Computed values

According to r2SCAN+rVV10, TiY<sub>2</sub>O<sub>5</sub> (P2<sub>1</sub>/m) has a D<sub>calc</sub> of 4.80 g/cm3 and an energy of cohesion of 7.26 eV per atom.
According to DFT (r2SCAN), AgTiNbO5 (Cm) has a ΔE<sub>f</sub> of -2.49 eV per atom.
According to DFT (r2SCAN), BeFe<sub>5</sub>B<sub>2</sub> (I4/mcm) has a D<sub>calc</sub> of 6.94 g/cm3, an energy relative to the most stable decomposition products of -2 meV atom⁻¹, an energy of cohesion of 5.17 eV per atom and a DOS at E<sub>F</sub> of 0.39 per eV per atom.
According to DFT (r2SCAN), CrYS<sub>3</sub> (Pnma) has a V/N of 19.1 Å3/atom.
According to DFT (r2SCAN), Fe<sub>3</sub>Mn<sub>4</sub>Se<sub>8</sub> (P-3m1) has a D<sub>calc</sub> of 5.82 g/cm3, an energy relative to the most stable decomposition products of 62 meV atom⁻¹, an energy of cohesion of 3.78 eV per atom and a DOS at E<sub>F</sub> of 0.26 per eV per atom.
According to DFT (r2SCAN), Co<sub>6</sub>Mn<sub>4</sub>CrVB<sub>6</sub> (Amm2) has a bulk modulus B<sub>0</sub> of 234 GPa.
At the r2SCAN+rVV10 level, Al<sub>3</sub>CdSb<sub>5</sub> (P2<sub>1</sub>) shows a ΔE<sub>f</sub> of -0.16 eV per atom.
At the DFT (r2SCAN) level, Mn<sub>2</sub>SiO<sub>4</sub>(11-20) surface (R-3) shows a surface energy per unit area of 1.06 J/m2.
According to r2SCAN+rVV10, SnFeMnSe<sub>3</sub> (P-1) has a net magnetization of 0.00 μB/atom.
At the DFT (r2SCAN) level, CdZn2CrN4 (I-4) shows a G-modulus of 57 GPa and a Young modulus of 152 GPa.
At the DFT (r2SCAN) level, PdOsLu (Pnma) shows a V/N of 18.1 Å3/atom.
According to DFT (r2SCAN), AgNbLa<sub>2</sub> (R-3m) has a D<sub>calc</sub> of 7.64 g/cm3, an energy relative to the most stable decomposition products of 216 meV atom⁻¹, an energy of cohesion of 4.21 eV per atom and a DOS at E<sub>F</sub> of 0.68 per eV per atom.
At the r2SCAN+U level, AlIn<sub>3</sub>Fe<sub>2</sub>CoO<sub>10</sub> (R3m) shows a D<sub>calc</sub> of 5.92 g/cm3 and an energy relative to the most stable decomposition products of 32 meV atom⁻¹.
At the r2SCAN+rVV10 level, IrLi<sub>2</sub>TeSe<sub>5</sub> (P2<sub>1</sub>/m) shows a V/N of 23.7 Å3/atom.
At the DFT (r2SCAN) level, Al<sub>2</sub>Ni<sub>5</sub>Co (Amm2) shows a V/N of 11.1 Å3/atom.
According to HSE06 fit to orders, MnGeO<sub>4</sub> (Pmma) (transition: Curie) has a mean-field Curie temperature from HSE06 energy mapping of 58 K, a Curie-Weiss temperature from HSE06 energy mapping of -97 K and a HSE06 spin-wave bandwidth from exchange constants fitted to magnetic orderings of 15 meV.
According to DFT (r2SCAN), ClF<sub>5</sub>(210) surface (Pnma) has a surface energy per unit area of 0.02 J/m2.
At the r2SCAN+rVV10 level, InZnPTe (Pmn2<sub>1</sub>) shows a net magnetization of 0.00 μB/atom.
At the DFT (r2SCAN) level, Th<sub>2</sub>ScPN<sub>2</sub>S (R3m) shows a ΔE<sub>f</sub> of -2.04 eV per atom.
According to DFT (r2SCAN), Mn<sub>6</sub>WNb (Cmme) has a ΔE<sub>f</sub> of 0.03 eV per atom.
According to DFT (r2SCAN), Lu<sub>2</sub>Sr<sub>2</sub>O<sub>5</sub> (P-3m1) has a D<sub>calc</sub> of 7.59 g/cm3, an energy relative to the most stable decomposition products of 188 meV atom⁻¹ and an energy of cohesion of 6.24 eV per atom.
According to r2SCAN+rVV10, Sn<sub>4</sub>Pd<sub>4</sub>CoZr<sub>4</sub>(100) surface (P-43m) has a surface energy per unit area of 1.82 J/m2.
According to DFT (r2SCAN), GaPd<sub>6</sub>V (P4/mmm) has a D<sub>calc</sub> of 10.80 g/cm3, an energy relative to the most stable decomposition products of 1 meV atom⁻¹, an energy of cohesion of 4.41 eV per atom and a DOS at E<sub>F</sub> of 0.60 per eV per atom.
At the rev-vdW-DF2 level, LiTiSCl3 (P2/m) shows a ΔE<sub>f</sub> of -1.71 eV per atom.
According to DFT (r2SCAN), Fe<sub>3</sub>Mo<sub>4</sub>Si<sub>5</sub> (Amm2) has a net magnetization of 0.00 μB/atom.
At the r2SCAN+U level, CuFeCrO3 (Cmcm) (remark: the magnetic order is undecided) shows a net magnetization of 0.69 μB/atom.
According to DFT (r2SCAN), cubic pyrochlore Tm<sub>2</sub>Ge<sub>2</sub>O<sub>7</sub>(110) surface has a surface energy per unit area of 1.45 J/m2.
According to DFT (r2SCAN), Fe<sub>2</sub>CaSrAs<sub>3</sub>P (Pm) has a D<sub>calc</sub> of 4.94 g/cm3, an energy relative to the most stable decomposition products of 33 meV atom⁻¹, an energy of cohesion of 3.93 eV per atom and a DOS at E<sub>F</sub> of 0.05 per eV per atom.
According to DFT (r2SCAN), U2FeIr3 (#194) has a net magnetization of 0.18 μB/atom.
At the r2SCAN+rVV10 level, WSb<sub>2</sub>Se<sub>5</sub> (P312) shows a ΔE<sub>f</sub> of -0.36 eV per atom.
According to DFT (r2SCAN), W3O5 (P-1) has a V/N of 12.1 Å3/atom.
At the DFT (r2SCAN) level, Cr5HfNb6Se18 (P-31m) shows a D<sub>calc</sub> of 6.50 g/cm3, an energy relative to the most stable decomposition products of 25 meV atom⁻¹, an energy of cohesion of 4.60 eV per atom and a DOS at E<sub>F</sub> of 0.17 per eV per atom.